Computed values

| compound | system | functional | remark | result |
|---|---|---|---|---|
| a-InGaZnO4 at a low density of 5.24 g/cm³ | Ga atom (bonded to 4 O; 3.77 Å from the defect) at an O vacancy holding two H (charge 0; as two H on metals; the missing O was bonded to 2 Ga and 1 Zn; nearest metals Ga at 1.7 Å, Ga at 1.9 Å, Zn at 3.4 Å, In at 3.9 Å and Ga at 4.1 Å) | r2SCAN meta-GGA | such values missed their lab check; a learned potential made the glass | quadrupole coupling C_Q of ⁷¹Ga 15.1 MHz; field-gradient asymmetry η 0.58 |
| non-crystalline Ga2O3 | Ga atom (bonded to 5 O; 2.66 Å from the defect) at interstitial H (charge -1; as a hydroxyl; nearest metals Ga at 2.2 Å, Ga at 2.7 Å, Ga at 3.0 Å, Ga at 3.2 Å and Ga at 3.3 Å) | LAK on r²SCAN geometries | such values missed their lab check; a learned potential made the glass; metals trap two of the electrons, and in HSE06 such forms are almost never as stable as charge +1; includes a lasting rearrangement of the glass | quadrupole coupling C_Q of ⁷¹Ga 17.1 MHz |
| amorphous phase of In-Ga-Zn-O with 2:1:3 cation stoichiometry | Ga atom (bonded to 4 O; 3.77 Å from the defect) at interstitial H (charge -1; as H on metal; nearest metals Zn at 1.7 Å, In at 2.0 Å, Zn at 3.0 Å, In at 3.0 Å and Zn at 3.5 Å) | r2SCAN meta-GGA | such values missed their lab check; a learned potential made the glass; usually not the lowest form at this charge | quadrupole coupling C_Q of ⁷¹Ga -9.4 MHz; field-gradient asymmetry η 0.68 |